WNb3S7Se (space group P3m1, trigonal), ε_biax = +0.5% in the (0001) plane / PBE+D3(BJ) / energy relative to the unstrained cell: 0.526 meV/atom / mean in-plane stress, positive in tension: 1.171 GPa
GeBiSbTe4 (space group C2/m, monoclinic) / PBEsol (remark: doubtful: the average over energy may be far from the value at the Fermi level itself, and can even change the other way) / density of states within about 0.4 eV of the Fermi level: 0.434 states/eV per atom